First-principles data

We ran LDA on Zn2Cd2STe3 (Cmm2) (remark: doubtful: it includes the strain energy of another functional's geometry) and found that its ΔE$_{mix}$ vs. P$\bar{4}$3m Cd$_4$STe$_3$ and P$\bar{4}$3m Zn$_4$STe$_3$ is 10.71 meV per atom.